| crystal | system | functional | distance between the H and Cl atoms of the bond being made [angstrom] | Mayer bond order between the bond-forming H and Cl atoms |
|---|---|---|---|---|
| gas-phase protonolysis TS for Nb(NH2)2Cl3 + NH3 → Nb(NH2)3Cl2 + HCl | on the S = 0 spin surface | ωB97X-D3(BJ) | 1.46 | 0.66 |